YCu4Al8 in #139 | r²SCAN | formation energy per atom -0.34 eV/atom
CaCoRuB2 in #119 | r²SCAN | formation energy per atom -0.36 eV/atom
NaInBr3 in #146 | r2SCAN+rVV10 | formation energy per atom -1.23 eV/atom
Sr6Sb2PSe in #14 | r2SCAN+rVV10 | formation energy per atom -1.38 eV/atom
K2Os(NO)(NO2)2Cl3 in #11 | r²SCAN | formation energy per atom -0.95 eV/atom
LiMnTiF6 in P321 | r2SCAN+U | formation energy per atom -3.35 eV/atom
DyTlPo2 in #166 | r2SCAN+rVV10 | formation energy per atom -0.98 eV/atom
Al2SiO5 in Pm | r²SCAN | formation energy per atom -3.15 eV/atom [experimental value: Al2SiO5 (sillimanite, Pnma): formation enthalpy = -2586.7 kJ/mol (298 K)]